Computed values

At the DFT (r2SCAN) level, tetragonal CrNi₆Sb in P4/mmm, tetragonal shows a bulk elastic modulus of 194 GPa.